Simulation summary

1. Sr5As3H [P63/mcm], arsenic-site phosphorus, 1 of 12 replaced: HSE theoretical widest gap in the density of states around EF 1.292 eV, theoretical gap between the highest occupied and lowest unoccupied levels 1.292 eV
2. In4BaGe2(001) surface [P42/mnm], 8.9 Å thin film: GGA-PBEsol γ_surf 0.5 J/m2